* AgAuSn2Sb2 (Pca21): DFT-PBEsol average bond length from Ag to its 6 closest atoms 2.755 Å